Simulation summary

Cu in Fm-3m, N-P pair (interstitial N and P on Cu's site), 108-site supercell, 4.02 Å apart, sharing 1 host neighbour, N beside 6 Cu by r²SCAN → displacement of P off the lattice site 0.04 Å